DFT results

A15 Ti3Ir, substitutional Bi on the Ti site, 1 out of 24 by DFT (r2SCAN) -> substitutional energy 1.01 eV
Zr4PtGa (I422), Y substituting for Zr, 1 in 16 by MACE-MPA-0 (machine-learned potential) -> substitutional energy 0.38 eV
Nb3Au (Pm-3n), Sc substituting for Au, 1 in 8 by hybrid DFT (HSE06) -> substitutional energy 0.65 eV
chalcopyrite copper aluminum ditelluride, substitutional Pb on the Al site, 1 out of 8 by hybrid DFT (HSE06) (remark: doubtful: it includes the strain energy of another functional's geometry) -> substitutional energy 1.70 eV